Simulation summary

scalar-relativistic r2SCAN predicts that the B–S pair (neutral atoms, isolated) (state: lowest found, energy reference: free atoms) (remark: not checked against measurements) has an interaction energy at a separation of 1.3 Å of -2.603 eV and an interaction energy at a separation of 1.4 Å of -4.830 eV.
scalar-relativistic MP2 predicts that the Li–Y pair (neutral atoms, isolated) (state: lowest found, energy reference: free atoms) (remark: not checked against measurements) has an interaction energy at a separation of 0.35 Å of 753.5 eV, an interaction energy at a separation of 0.4 Å of 548.3 eV, an interaction energy at a separation of 0.45 Å of 403.2 eV, an interaction energy at a separation of 0.5 Å of 301.2 eV, an interaction energy at a separation of 0.6 Å of 177.2 eV and an interaction energy at a separation of 0.7 Å of 111.4 eV.
scalar-relativistic ωB97M-V gives the S–As pair (neutral atoms, isolated) (state: lowest found, energy reference: free atoms) (remark: not checked against measurements) an interaction energy at a separation of 1.8 Å of -3.099 eV and an interaction energy at a separation of 2 Å of -3.924 eV.
scalar-relativistic PBE0 predicts that the O–Fe pair (neutral atoms, isolated) (state: lowest found, energy reference: free atoms) (remark: not checked against measurements) has an interaction energy at a separation of 0.125 Å of 10136.5 eV, an interaction energy at a separation of 0.15 Å of 7348.6 eV, an interaction energy at a separation of 0.2 Å of 4178.1 eV, an interaction energy at a separation of 0.25 Å of 2579.1 eV, an interaction energy at a separation of 0.3 Å of 1706.8 eV and an interaction energy at a separation of 0.35 Å of 1189.5 eV.
scalar-relativistic LDA predicts that the F–Sr pair (neutral atoms, isolated) (state: lowest found, energy reference: free atoms) (remark: not checked against measurements) has an interaction energy at a separation of 1 Å of 47.68 eV, an interaction energy at a separation of 1.1 Å of 28.16 eV, an interaction energy at a separation of 1.2 Å of 16.04 eV, an interaction energy at a separation of 1.3 Å of 8.052 eV, an interaction energy at a separation of 1.4 Å of 2.624 eV and an interaction energy at a separation of 1.5 Å of -1.052 eV.
scalar-relativistic CCSD(T) gives the Mo–La pair (neutral atoms, isolated) (state: lowest found, energy reference: free atoms) (remark: not checked against measurements) an interaction energy at a separation of 0.35 Å of 8858.2 eV, an interaction energy at a separation of 0.4 Å of 6104.4 eV, an interaction energy at a separation of 0.45 Å of 4396.0 eV, an interaction energy at a separation of 0.5 Å of 3254.6 eV, an interaction energy at a separation of 0.6 Å of 1848.0 eV and an interaction energy at a separation of 0.7 Å of 1066.5 eV.
scalar-relativistic PBE0 predicts that the Be–I pair (neutral atoms, isolated) (state: lowest found, energy reference: free atoms) (remark: not checked against measurements) has an interaction energy at a separation of 1 Å of 50.77 eV, an interaction energy at a separation of 1.1 Å of 34.42 eV, an interaction energy at a separation of 1.2 Å of 22.84 eV, an interaction energy at a separation of 1.3 Å of 14.53 eV, an interaction energy at a separation of 1.4 Å of 8.616 eV and an interaction energy at a separation of 1.5 Å of 4.481 eV.
scalar-relativistic Hartree-Fock predicts that an isolated pair of neutral Al and Xe atoms (lowest electronic state found, relative to the separate atoms) (remark: not checked against measurements) has an interaction energy at a separation of 0.25 Å of 7490.0 eV, an interaction energy at a separation of 0.3 Å of 5002.1 eV, an interaction energy at a separation of 0.35 Å of 3466.8 eV, an interaction energy at a separation of 0.4 Å of 2449.6 eV, an interaction energy at a separation of 0.45 Å of 1778.8 eV and an interaction energy at a separation of 0.5 Å of 1330.7 eV.
scalar-relativistic MP2 predicts that the Si–Zr pair (neutral atoms, isolated) (state: lowest found, energy reference: free atoms) (remark: not checked against measurements) has an interaction energy at a separation of 1.2 Å of 45.82 eV, an interaction energy at a separation of 1.3 Å of 29.11 eV, an interaction energy at a separation of 1.4 Å of 18.13 eV, an interaction energy at a separation of 1.5 Å of 10.92 eV, an interaction energy at a separation of 1.6 Å of 6.139 eV and an interaction energy at a separation of 1.8 Å of 0.452 eV.
scalar-relativistic r2SCAN gives the Nb–La pair (neutral atoms, isolated) (state: lowest found, energy reference: free atoms) (remark: not checked against measurements; r2SCAN's free La atom has a configuration that isn't the lowest in CCSD(T)) an interaction energy at a separation of 1.1 Å of 167.7 eV, an interaction energy at a separation of 1.2 Å of 109.3 eV, an interaction energy at a separation of 1.3 Å of 70.38 eV, an interaction energy at a separation of 1.4 Å of 44.11 eV, an interaction energy at a separation of 1.5 Å of 26.63 eV and an interaction energy at a separation of 1.6 Å of 15.20 eV.
scalar-relativistic Hartree-Fock predicts that the Sc–I pair (neutral atoms, isolated) (state: lowest found, energy reference: free atoms) (remark: not checked against measurements) has an interaction energy at a separation of 2 Å of 3.143 eV, an interaction energy at a separation of 2.2 Å of -0.179 eV and an interaction energy at a separation of 2.4 Å of -1.946 eV.
scalar-relativistic ωB97M-V gives the He–Ta pair (neutral atoms, isolated) (state: lowest found, energy reference: free atoms) (remark: not checked against measurements; lacks spin-orbit coupling, which matters here) an interaction energy at a separation of 0.6 Å of 140.7 eV, an interaction energy at a separation of 0.7 Å of 84.05 eV, an interaction energy at a separation of 0.8 Å of 52.37 eV, an interaction energy at a separation of 0.9 Å of 33.41 eV, an interaction energy at a separation of 1 Å of 21.38 eV and an interaction energy at a separation of 1.1 Å of 13.63 eV.